Simulation summary

| formula | symmetry | system | functional | remark | result |
|---|---|---|---|---|---|
| C₈H₄N₂S₂ | P2₁/c | at 1.5 GPa | rVV10 | - | mh* (harmonic average over directions) 2.197 m0 |
| Ac₂H₄S | R3̄m | - | mBJ | - | mh* (harmonic average over directions) 0.621 m0 |
| disodium disulfide | Cmce | - | r2SCAN meta-GGA | doubtful: it relaxed to a cell whose proportions differ from the given one's by over 8% | mh* (harmonic average over directions) 1.732 m0 |
| Al₂BaBi₂O₇ | R32 | - | DFT (PBEsol) | doubtful | mh* (harmonic average over directions) 1.635 m0 |
| spinel cadmium gallium oxide | - | at 4 GPa | GLLB-SC | doubtful | mh* (harmonic average over directions) 1.800 m0 |
| C₁₆H₁₂Te₂ | P2₁/c | - | r2SCAN+D3(BJ) | - | mh* (harmonic average over directions) 2.803 m0 |
| KNaBeGeCl6 | R3 | +2% biaxial strain in the (0001) plane | r2SCAN meta-GGA | doubtful | mh* (harmonic average over directions) 4.961 m0 |
| Ge₄SnTe₅ | Cm | - | DFT (PBEsol) | - | mh* (harmonic average over directions) 0.076 m0 |
| Al8N2AsP3Sb2 | C2 | - | DFT (PBEsol) | - | mh* (harmonic average over directions) 0.722 m0; median energy of optical transitions 3.986 eV |
| AuBi₂Cs₃K₂ | R3̄m | - | r2SCAN meta-GGA | - | mh* (harmonic average over directions) 0.885 m0 |
| C₉H₅N | P1̄ | - | r2SCAN+D3(BJ) | doubtful | mh* (harmonic average over directions) 3.197 m0 |
| Sr4PbS5 | I4/mmm | - | DFT-LDA | - | mh* (harmonic average over directions) 0.207 m0 |
| Ba₂BiLi₂Sb | P6̄m2 | +4.5% shear strain between [0001] and [11-20] | DFT-LDA | - | mh* (harmonic average over directions) 0.171 m0 |
| monoclinic aluminium niobate | - | - | r2SCAN+rVV10 | doubtful | mh* (harmonic average over directions) 2.922 m0 |
| Al₆Si₅ | R3̄c | +2% uniaxial strain along [0001], other dimensions held | MVS | - | mh* (harmonic average over directions) 0.363 m0 |
| AlAsCsH | P3m1 | - | DFT (PBEsol) | - | mh* (harmonic average over directions) 1.548 m0 |
| sulphur | C2/c | +1.5% shear strain between [010] and [001] | DFT-LDA | - | mh* (harmonic average over directions) 0.309 m0; strain-induced change in total energy 0.245 meV/atom; shearing stress (τ) 0.241 GPa |
| C₅FeO₅ | C2/c | at 6 GPa | SOGGA | doubtful | mh* (harmonic average over directions) 3.143 m0 |
| β-gallium monosulfide | - | -1.5% uniaxial strain along [11-20] | rev-vdW-DF2 | - | mh* (harmonic average over directions) 0.391 m0; strain-induced change in total energy 1.735 meV/atom; uniaxial normal stress (compression negative) -1.619 GPa |
| Cl₂Cu₅PS₄ | Amm2 | - | DFT (PBEsol) | doubtful | mh* (harmonic average over directions) 1.403 m0 |
| C₇H₁₁NO₅ | P1̄ | -1% uniaxial strain along [010] | rVV10 | doubtful | mh* (harmonic average over directions) 6.057 m0 |
| C₁₂H₁₂N₂Te₂ | P1̄ | at 6 GPa | rVV10 | - | mh* (harmonic average over directions) 0.706 m0 |
| monosilane | I4̄3m | -2.4% biaxial strain in the (111) plane | r2SCAN+D3(BJ) | doubtful | mh* (harmonic average over directions) 1.278 m0 |
| BaS₄SrZr | I4mm | - | TASK | - | mh* (harmonic average over directions) 0.936 m0 |